r²SCAN run on Al₇P₂As₄Sb in R3m, no. 160 finished: computed energy gap = 0.6 eV
GGA-PBEsol run on La₃Hg₂ in I4/mmm, no. 139 finished: c33 = 52.91 GPa, c44 = 27.18 GPa, νH = 0.283, polycrystalline longitudinal sound velocity = 2.607 km/s, polycrystalline transverse sound velocity = 1.435 km/s, Debye temperature (elastic) = 155.3 K
r²SCAN run on TiMo₃ in Fm-3m, no. 225 finished: DOS within ~0.2 eV of EF = 0.783 states/eV per atom, Fermi-surface average of vF = 5.690 10⁵ m/s, GH = 66.20 GPa, VRH-averaged elastic modulus E = 181.2 GPa, c11 = 372.6 GPa, c12 = 159.0 GPa
LDA run on TiZnSb in P4/nmm, no. 129 finished: DOS within ~0.2 eV of EF = 0.952 states/eV per atom
vdW-DF-C09 run on LaC₃O₆H₃ in R3m, no. 160 finished: average volume per atom = 10 Å³ per atom
HSE run on HgGa₄P₄Se in R3m, no. 160 finished: formation energy from the elements = -0.4 eV atom⁻¹
LDA run on MgCuP in P63mc finished: formation energy from the elements = -0.4 eV atom⁻¹
MACE-MPA-0 (machine-learned potential) run on WNi₃ in P6₃/mmc, no. 194 finished: c44 = 73.40 GPa, νH = 0.318, polycrystalline longitudinal sound velocity = 5.183 km/s, polycrystalline transverse sound velocity = 2.679 km/s, Debye temperature (elastic) = 390.7 K
r2SCAN+rVV10 run on IrNi3 in Pm-3m (remark: doubtful) finished: Fermi-surface average of vF = 2.606 10⁵ m/s
PET-OMat-S (machine-learned potential) run on Ta₂PtPd in Cmmm, no. 65, +0.5% biaxial strain parallel to (001) finished: lowest zone-center optical phonon frequency (negative if imaginary) = 61.45 cm⁻¹
rev-vdW-DF2 run on Ta₂NbAsP₂ in Amm2, no. 38, uniaxial [001] strain of -3%, laterally clamped finished: DOS within ~0.2 eV of EF = 0.158 states/eV per atom, strain-induced change in total energy = 13.07 meV per atom, stress along the uniaxial loading direction (positive for tension) = -8.645 GPa
LDA run on PtZnAg₂ in P-6m2, no. 187 finished: DOS within ~0.2 eV of EF = 0.346 states/eV per atom, Fermi-surface average of vF = 8.603 10⁵ m/s